## OH-terminated α-cristobalite SiO₂(101) bearing 4.9 single Si–OH groups per square nanometer, Cl atom (bonded to Ta; Cl-Ta 2.35 Å; one of 4 alike) of intact adsorbed TaCl5, surface coverage 0.61 nm⁻²
HSE06 ΔSCF on r²SCAN+rVV10 geometries results
remark: not checked against measurements
core-level Cl 2p3/2 binding-energy shift (relative to Cl bonded to Ta in gaseous TaCl5, 2.27 Å from its heavy neighbour): -1.50 eV

## unpassivated silicon (100) in the p(2×2) tilted-dimer structure, Cl atom (in CH3AlCl; bonded to Al) of reacted AlMe2Cl (split into CH3AlCl (on Si) and CH3 (on Si)), surface coverage 0.85 nm⁻²
HSE06 ΔSCF on r²SCAN+rVV10 geometries results
remark: not checked against measurements; other products may be lower
core-level Cl 2p3/2 binding-energy shift (relative to Cl bonded to Al in gaseous AlMe2Cl): -2.04 eV